First-principles data

Calculations on hexagonal LuSi₂ (+1% biaxial strain in the (0001) plane) with DFT (PBE) (remark: without LO-TO splitting) yield a highest optical phonon frequency at Γ of 379 cm⁻¹.
Calculations on trigonal ZnHgCdSe₃ (No. 156) with DFT (PBE) (remark: without LO-TO splitting) yield a highest optical phonon frequency at Γ of 204 cm⁻¹.
With PET-OMat-S (machine-learned potential), we obtain for Hf4Ta3 (Imm2) (remark: without LO-TO splitting) a highest optical phonon frequency at Γ of 138 cm⁻¹.
With DFT (PBEsol), we obtain for hexagonal PdSe (No. 194) (remark: without LO-TO splitting) a highest optical phonon frequency at Γ of 191 cm⁻¹.